Simulation summary

Compound  Symmetry  lab value  Theory  Calculated band gap [eV]
MgN2Ti  R-3m  -  HSE06  1.29
BiGa2Sb  I-42d  -  HSE06 with spin-orbit coupling  0.00
F8NaYZn2  I422  -  HSE06  7.11
α-AgSbS2  C2/c  band gap 1.7 eV (miargyrite)  HSE06  1.99
Gd2S3-type O3Sc2  -  O3Sc2 (Ia-3): band gap 5.9 eV (single crystal)  HSE06  3.97
Al2O5Sn  Cmcm  -  HSE06  5.10
MnNiO6Sc2  R3  -  r2SCAN+U  2.34
Br2CsS3  P-1  -  HSE06  2.86
O13V6  P-1  O13V6 (phase not stated): band gap 0.12 eV (100 K, insulating phase, approximate, angle-integrated photoemission gap, soft X-ray photoemission)  HSE06  1.95
Au2Gd5Te  I4/mcm  -  HSE06  0.00
AlCuMg2Se4  I-42m  -  HSE06  2.72
CuO24Sr8W3Y4  P-1  -  r2SCAN+U+rVV10  1.62